[MACE-MPA-0 (machine-learned potential)] TaNb2C3 (P2/m, #10), neutral carbon vacancy (V_C) (site 3 of 4), relative to the pure elements, supercell of 24 atoms: formation energy = 0.3 eV
[PET-MAD-S 1.6+D3(BJ) (machine-learned potential)] AgCuClBr (P3m1), (11-20) surface, 7.9 Å film: surface energy σ = 0.2 J m⁻²
[DFT-PBE] Li2MgAg4Zn(10-10) surface (R-3m, #166), film thickness 3.9 Å: D(E) averaged from about 0.2 eV below to about 0.2 eV above E_F = 0.344 states/eV per atom
[DFT-PBEsol] α-zirconium(0001) surface, film thickness 12.9 Å: work function φ = 4.3 eV; vs experiment: Zr (P63/mmc): work function 4.21 eV (polycrystal, thermionic)
[DFT-PBEsol] CoNiCu2(110) surface (Pmmm, #47), film thickness 8.1 Å: D(E) averaged from about 0.2 eV below to about 0.2 eV above E_F = 1.125 states/eV per atom, spin polarization ratio near the Fermi energy = -62.84 %, largest local magnetic moment (spin contribution) = 1.724 μ_B
[DFT-PBEsol] LuSbO3 (R-3): formation energy per atom = -2.4 eV atom⁻¹
[DFT (r2SCAN)] HgZnSSe(11-20) surface (R3m, #160), film thickness 12.2 Å: CBM depth below vacuum = 4.6 eV
[DFT-PBE] YSc5N6 (P-3m1, #164), cadmium replacing scandium (Cd_Sc) (site 3 of 3), on 1 of 15 sublattice sites (remark: doubtful): D(E) averaged from about 0.4 eV below to about 0.4 eV above E_F = 0.129 states/eV per atom